First-principles data

V_O defect in the interface region of HfSiO4 on Si(001), 2.7 Å into the amorphous HfSiO4 from interface 1, the upper (001) face of Si against HfSiO4, total charge 0, reaction: the O vacancy + H2 → 2 H on its cations / r²SCAN+rVV10 + transition-state theory with a kT/h prefactor (remark: one path at one site in one model; the end differs between HSE06 and r2SCAN; not checked against measurements) / log10 of the zero-point-corrected reverse rate per second (at 125 °C): 0.4 / log10 of the zero-point-corrected reverse rate per second (at 400 °C): 5.7